Simulation summary

According to r2SCAN+rVV10 with HSE06 band edges, a SnF₄(001)/orthorhombic CsPbBr₃(010) stack has a valence band offset of SnF₄ with respect to CsPbBr₃ of -5.53 eV and a conduction band offset of SnF₄ with respect to CsPbBr₃ of -1.65 eV. At the r2SCAN+rVV10 level, the BeS(111)A/Y₂SiO₅(10-1) interface, coincidence cell 2 shows a W_sep of 1.38 J m-2, a shortest interfacial contact distance of 1.60 Å and an interface dipole potential step ΔV of 0.163 eV. According to HSE06 + SOC, the InAlAs (25% In)/InAlP (81.25% In) interface grown on InP(001) has a conduction band offset of In₀.₈₁₂₅Al₀.₁₈₇₅P with respect to In₀.₂₅Al₀.₇₅As of -0.260 eV, a valence band offset of In₀.₂₅Al₀.₇₅As with respect to In₀.₈₁₂₅Al₀.₁₈₇₅P of 0.183 eV, a computed Eg(In₀.₂₅Al₀.₇₅As) of 1.75 eV and a computed Eg(In₀.₈₁₂₅Al₀.₁₈₇₅P) of 1.68 eV. At the r2SCAN+rVV10 with HSE06 band edges level, a PtSeTe/ZrSSe heterobilayer (remark: unreliable, as it has next to no gap) shows a conduction band offset of PtSeTe with respect to ZrSSe of 0.964 eV. At the r2SCAN meta-GGA level, ZrAuGa in P-6m2 shows a total magnetic moment per atom of 0.00 μ_B/atom. At the r2SCAN+rVV10 level, Pn-3m SiC2N4(110) on R-3c AlF3(10-14), fit 2 shows a W_sep of 1.13 J m-2, a shortest interfacial contact distance of 1.67 Å and an interface dipole potential step ΔV of -2.01 eV. According to r2SCAN+rVV10 with HSE06 band edges, RbSmO₂(10-14) contacted by Ag(111) (remark: this method failed a lab check: a barrier's change between two metals on one substrate; 4f levels left out) has a barrier height ΦBn of 2.46 eV and a barrier height ΦBp of 2.43 eV. At the r2SCAN+rVV10 level, the Rb₂PtS₂(011)/Mg₂Si(110) interface shows a W_sep of 0.491 J m-2, a shortest interfacial contact distance of 2.75 Å and an interface dipole potential step ΔV of -2.68 eV.